Simulation summary

## Ca2Ag2Sn3 (space group Cmcm), 119Sn Mössbauer spectrum
r2SCAN results
mean isomer shift δ with respect to CaSnO<sub>3</sub> or SnO<sub>2</sub>: 1.94 mm/s

## triclinic CuCoP<sub>2</sub>O<sub>7</sub> (space group P1)
r²SCAN+U results
copper electric field gradient (V<sub>zz</sub>): -18.1 ×10²¹ V/m²
copper electric field gradient (EFG) asymmetry parameter: 0.49
Cu quadrupolar coupling constant C<sub>Q</sub> (absolute value): 96.2 MHz
highest ν<sub>NQR</sub>(Cu): 50.0 MHz
cobalt electric field gradient (V<sub>zz</sub>): 8.76 ×10²¹ V/m²
cobalt electric field gradient (EFG) asymmetry parameter: 0.83